| Compound | Space group | System | Functional | Remark | Eigenvalue of A(²⁹Si) closest to zero [MHz] | Median-magnitude eigenvalue of A(²⁹Si) [MHz] | Largest-magnitude principal value of the ²⁹Si hyperfine tensor [MHz] |
|---|---|---|---|---|---|---|---|
| diamond cubic Si | No. 227 | (Zn(Si)–Zn(Si)) defect complex, charge +1, spin 1/2, about C2h symmetry, nucleus: Si with 4 Si at 2.35 to 2.36 Å, 3.82 Å from the atom with the most spin, mean of 2 alike | HSE06 hybrid DFT | probably depends on the cell's size; sensitive to the k-mesh; the isotropic part lacks core polarization | -1.04 | -1.04 | -8.28 |
| quartz (O2Si) | No. 154 | (Mg(Si)–C(O)) defect complex, charge -1, spin 1/2, about C1 symmetry, nucleus: Si with 3 O at 1.63 to 1.65 Å and 1 C at 1.79 Å, 1.79 Å from the atom with the most spin | HSE06 hybrid DFT | the isotropic part lacks core polarization | 36.6 | 53.2 | 54.0 |
| 3C-CSi | No. 216 | (V(Si)–N(C)) defect complex, 3C polytype, charge 0, spin 3/2, about C3v symmetry, nucleus: Si with 4 C at 1.84 to 1.90 Å, 1.84 Å from the atom with the most spin, mean of 6 alike | HSE06 hybrid DFT | a state with opposed spins is lower; not HSE06's ground state; the isotropic part lacks core polarization | 10.7 | 10.8 | 11.3 |
| β-N4Si3 | - | (O(N)–Mg(Si)) defect complex, charge +1, spin 1, on the N site with 3 Si at a mean 1.74 Å, about C1 symmetry, nucleus: Si with 4 N at 1.71 to 1.74 Å, 1.74 Å from the atom with the most spin | HSE06 hybrid DFT | the isotropic part lacks core polarization | 13.8 | 14.3 | 14.5 |